First-principles data

- InSb, Au interstitial (Au_i): HSE06 (remark: a lower state may be missing; this method missed its lab check) most positive stable charge 1 e, lowest stable charge state 0.00 e
- R-type GaSe bilayer shifted halfway from AbbA BccB to AbbA CaaC stacking, under 1 GPa of vertical compressive stress, atomic planes lettered upward, capitals mark anions: HSE06-D3(BJ) on r²SCAN+rVV10 geometries (remark: not checked against measurements; sensitive to the layer spacing, which this method didn't relax) energy (enthalpy) relative to AbbA BccB stacking 29.32 meV per unit cell
- dried amorphous SiO2, with strained, exposed Si and 1.4 free OH per nm², surface Si atom (bonded to 4 O, and to Cl of the adsorbate; 1.4 Å below the adsorbate-free surface's top heavy atom) beside intact adsorbed HfCp2Cl2, coverage 0.69 per nm²: r²SCAN+rVV10 (remark: one small patch, and a learned potential made the glass; the surface is metastable, as it has a lower form) shortest Si–O bond length 1.66 angstrom, d_max(Si–O) 1.92 angstrom, surface–adsorbate Si–Cl bond length 2.21 angstrom
- EtSH adsorbed on fluorinated monoclinic ZrO2(001), with 7.5 bridging F per nm², non-dissociative adsorption, θ = 0.93 nm⁻²: ωB97M-V//r²SCAN+rVV10 (remark: not checked against measurements) electronic adsorption energy ΔE_ads, exothermic negative -1.12 eV